First-principles data

WMoGeSi3 (Amm2), Cu at the Ge position (Cu_Ge), on 1 of 6 sublattice sites
functional: DFT-PBE
length of lattice vector a: 4.581 Å
b: 4.582 Å
unit-cell parameter c: 8.010 Å
mean dopant–neighbour distance over the 10 closest atoms: 2.624 Å
relative change in mean atomic volume: -0.329 %

PbSnS2 (R-3m), As at the S position (As_S), on 1 of 14 sublattice sites
functional: DFT-PBEsol
length of lattice vector a: 4.113 Å
unit-cell parameter c: 20.25 Å
mean dopant–neighbour distance over the 6 closest atoms: 2.886 Å
relative change in mean atomic volume: 0.742 %